Computed values

When Ca3Au4In7 (C2/m, No. 12) is calculated with r²SCAN, the density is 8.58 g/cm³, the energy above competing phases is 21 meV/atom, the cohesive energy is 3.20 eV/atom and the states at Fermi level is 0.36 per eV per atom.
When BaCe2O4 (Pnma, No. 62) is calculated with r²SCAN, the surface energy of the lowest termination of the easiest face is 0.67 J/m² and the work function of the lowest termination of the easiest face is 2.72 eV.
We ran the study of adsorption in HSE06 (starting from r2SCAN's structures) on the (110) surface of In2SiS (I-42d) and found that its adsorption energy of CO by HSE06 is -0.49 eV.
We ran r²SCAN on a Sc2IrO6(01-11) slab (P321, No. 150) and found that its surface energy is 1.20 J/m2.
When a double perovskite Ba2NiMoO6(331) slab (Fm-3m, No. 225) is calculated with r2SCAN+U (remark: may be polar), the surface energy is 1.17 J/m2.
When BaZrN2 (P4/nmm, No. 129) is calculated with r2SCANh, the net moment is 0.00 μB/atom.
When Ca16Al24Cr3O60(SO4) (I-4, No. 82) is calculated with r²SCAN, the volume is 14.8 Å³/atom.
We ran r²SCAN on delafossite SmCuO2 and found that its energy of formation is -2.50 eV/atom.